Formula, Space group, Method, Result
IrSi3P3, P21, r2SCAN, average atomic basin volume of iridium from Bader analysis 21.0 Å³; average atomic basin volume of silicon from Bader analysis 10.0 Å³; average atomic basin volume of phosphorus from Bader analysis 21.9 Å³
Ti3Pd4Sb4, I-42m, r2SCAN, average atomic basin volume of titanium from Bader analysis 11.3 Å³; average atomic basin volume of palladium from Bader analysis 22.3 Å³; average atomic basin volume of antimony from Bader analysis 27.3 Å³